Calculated properties

When a substitutional Mn impurity at the Si site (Mn$_\text{Si}$) in ordered Ge$_{0.25}$Si$_{0.75}$ (#115) (chemically ordered alloy, 2g lattice site, coordination shell of 2 Si and 2 Ge with mean radius 2.38 Å) is calculated with DD-RSH-CAM, the r$_{min}$(Mn–Si), charge state q = +1 is 2.55 Å, the Δr(Mn) from the lattice site, q = +1 is 0.02 Å, the r$_{min}$(Mn–Si), charge state q = 0 is 2.48 Å, the Δr(Mn) from the lattice site, q = 0 is 0.10 Å, the r$_{min}$(Mn–Si), charge state q = -1 is 2.48 Å and the Δr(Mn) from the lattice site, q = -1 is 0.07 Å. When a Mn interstitial defect (Mn$_\text{i}$) in zinc blende Ge$_{0.5}$Si$_{0.5}$ is calculated with DD-RSH-CAM, the r$_{min}$(Mn–Si), charge state q = +2 is 2.51 Å, the r$_{min}$(Mn–Si), charge state q = +1 is 2.46 Å and the r$_{min}$(Mn–Si), charge state q = 0 is 2.46 Å.